Calculations on dimethylbis(methylcyclopentadienyl)hafnium adsorbed on a full inhibitor layer of acetylacetone (enol) (bound by Hacac + NH2* → C5H7O2* + NH3; 3.4 per nm²) on a-Si3N4 with an areal density of 4.3 per nm² for NH2 and 4.3 per nm² for NH (A = 1.16 nm², P = 10 Pa) with transition-state theory on ωB97M-V//r2SCAN+rVV10 (remark: not checked against measurements; one patch of a glass that a learned potential made; the slab has a lower form; with estimated vibrations) yield a log10 of the equilibrium fractional coverage by the intact molecule at 250 °C, ignoring reactions of -6.9.
With transition-state theory on optB88-vdW//r2SCAN+rVV10, we obtain for tetrakis(ethylmethylamido)hafnium adsorbed on a full inhibitor layer of ethanol (bound by EtOH → C2H5O* + ½ H2; 5.7 per nm²), less one molecule per cell, on clean Ru(0001) (A = 1.57 nm², P = 10 Pa) (remark: not checked against measurements; with estimated vibrations) a log10 of the equilibrium fractional coverage by the intact molecule at 250 °C, ignoring reactions of -8.1.
Calculations on methoxo(methyl)bis(methylcyclopentadienyl)hafnium adsorbed on a full inhibitor layer of acetylacetone (enol) (bound by Hacac → C5H7O2* + ½ H2; 2.7 per nm²), less one molecule per cell, on clean W(110) (A = 1.48 nm², P = 10 Pa) with transition-state theory on rev-vdW-DF2//r2SCAN+rVV10 (remark: not checked against measurements; with estimated vibrations) yield a log10 of the equilibrium fractional coverage by the intact molecule at 250 °C, ignoring reactions of -2.9.
With transition-state theory on optB88-vdW//r2SCAN+rVV10, we obtain for H2O adsorbed on a full inhibitor layer of butylphosphonic acid (bound by BuPO3H2 → PC4H10O3* + ½ H2; 5.4 per nm²) on clean Cu(111) (A = 1.48 nm², P = 10 Pa) (remark: r2SCAN+rVV10 missed its lab check on layers' densities and losses; includes a rearrangement of the surface) a log10 of the equilibrium fractional coverage by the intact molecule at 250 °C, ignoring reactions of -13.6.
Calculations on HfCl4 adsorbed on a full inhibitor layer of aniline (bound by aniline + OH* → C6H6N* + H2O; 4.2 per nm²), less one molecule per cell, on amorphous HfO2 film surface with an areal OH density of 6.7/nm² (A = 1.19 nm², P = 10 Pa) with transition-state theory on HSE06-D3(BJ)//r2SCAN+rVV10 (remark: not checked against measurements; it binds more strongly between the inhibitors; one patch of a glass that a learned potential made; rates may be too high at low temperature; with estimated vibrations) yield a log10 of the equilibrium fractional coverage by the intact molecule at 250 °C, ignoring reactions of -6.1.
With transition-state theory on HSE06-D3(BJ)//r2SCAN+rVV10, we obtain for butanal adsorbed on amorphous MoO3 with 4.1 OH per nm² (a model of molybdenum's native oxide) (1.46 nm² cell, gas at 10 Pa) (remark: not checked against measurements; one patch of a glass that a learned potential made) a log10 of the equilibrium fractional coverage by the intact molecule at 250 °C, ignoring reactions of -5.4.
With transition-state theory on optB88-vdW//r2SCAN+rVV10, we obtain for MoO2Cl2 adsorbed on bare (100) face of TiN (A = 1.16 nm², P = 10 Pa) (remark: not checked against measurements) a log10 of the equilibrium fractional coverage by the intact molecule at 250 °C, ignoring reactions of 0.0.
Calculations on ethanethiol adsorbed on methylated amorphous SiO2 (a model of SiOCH), with 2.8 Si-CH3 and 1.4 OH per nm² (1.45 nm² cell, gas at 10 Pa) with transition-state theory on rev-vdW-DF2//r2SCAN+rVV10 (remark: not checked against measurements; one patch of a glass that a learned potential made; the slab may have a lower form) yield a log10 of the equilibrium fractional coverage by the intact molecule at 250 °C, ignoring reactions of -6.8.
Calculations on trimethylaluminium adsorbed on a full inhibitor layer of acetic acid (bound by AcOH + OH* → C2H3O2* + H2O; 5.4 per nm²), less one molecule per cell, on amorphous Al2O3 with 7.2 OH per nm² (1.11 nm² cell, gas at 10 Pa) with transition-state theory on ωB97M-V//r2SCAN+rVV10 (remark: not checked against measurements; one patch of a glass that a learned potential made; the reference layer relaxed to a lower form; the slab has a lower form; with estimated vibrations) yield a log10 of the equilibrium fractional coverage by the intact molecule at 250 °C, ignoring reactions of -0.6.
With transition-state theory on r2SCAN+rVV10, we obtain for 3-hexyne adsorbed on amorphous WO3 slab with a surface OH density of 4.1 per nm², modeling the native oxide on tungsten (A = 1.46 nm², P = 10 Pa) (remark: not checked against measurements; one patch of a glass that a learned potential made) a log10 of the equilibrium fractional coverage by the intact molecule at 250 °C, ignoring reactions of -4.9.
Calculations on Si2H6 adsorbed on bare Si(100) slab with buckled Si–Si dimers in p(2×2) periodicity (A = 1.18 nm², P = 10 Pa) with transition-state theory on HSE06-D3(BJ)//r2SCAN+rVV10 (remark: not checked against measurements) yield a log10 of the equilibrium fractional coverage by the intact molecule at 250 °C, ignoring reactions of -4.1.
With transition-state theory on HSE06-D3(BJ)//r2SCAN+rVV10, we obtain for (cyclopentadienyl)tris(dimethylamido)hafnium adsorbed on hydroxylated monoclinic ZrO2(-111) with 4.5 bridging OH nm⁻² (A = 1.33 nm², P = 10 Pa) (remark: not checked against measurements; a lower, reacted state exists; includes a rearrangement of the surface) a log10 of the equilibrium fractional coverage by the intact molecule at 250 °C, ignoring reactions of -4.7.
Calculations on tricarbonyl(trimethylenemethane)ruthenium adsorbed on a full inhibitor layer of acetylacetone (enol) (bound by Hacac → C5H7O2* + ½ H2; 3.3 per nm²), less one molecule per cell, on clean Mo(110) (A = 1.54 nm², P = 10 Pa) with transition-state theory on rev-vdW-DF2//r2SCAN+rVV10 (remark: not checked against measurements; it binds more strongly between the inhibitors; rates may be too high at low temperature; with estimated vibrations) yield a log10 of the equilibrium fractional coverage by the intact molecule at 250 °C, ignoring reactions of -9.7.
Calculations on TiCl4 adsorbed on a full inhibitor layer of butanethiol (bound by BuSH + OH* → C4H9S* + H2O; 2.7 per nm²), less one molecule per cell, on amorphous TiO2 film surface with an areal OH density of 4.1/nm² (A = 1.46 nm², P = 10 Pa) with transition-state theory on optB88-vdW//r2SCAN+rVV10 (remark: not checked against measurements; one patch of a glass that a learned potential made; with estimated vibrations) yield a log10 of the equilibrium fractional coverage by the intact molecule at 250 °C, ignoring reactions of 0.0.